Calculated properties

With derived from HSE06, and from the study of a defect (r2SCAN, against HSE06's band edges, with one trapped carrier's self-interaction removed), and from the study of a defect (r2SCAN, against HSE06's band edges), we obtain for interstitial H in ilmenite-type NaNbO3 (R-3) a formation energy of H⁺ with the Fermi level at the H donor level of 1.77 eV.
Calculations on a hydrogen interstitial in monoclinic LaB₃O₆ (C2/c) with derived from HSE06, and from the study of a defect (r2SCAN, against HSE06's band edges) yield a formation energy of H⁺ with the Fermi level at the H donor level of 1.80 eV.
Calculations on interstitial H in orthorhombic CaTiO3 (Pnma) with derived from HSE06, and from a hydrogen-like model (on r2SCAN's band mass), and from the study of a defect (r2SCAN, against HSE06's band edges) yield a formation energy of H⁺ with the Fermi level at the H donor level of 2.17 eV.
With derived from HSE06, and from the study of a defect (r2SCAN, against HSE06's band edges), we obtain for a hydrogen interstitial in monoclinic RaSi₃O₇ (P2₁) a formation energy of H⁺ with the Fermi level at the H donor level of 1.95 eV.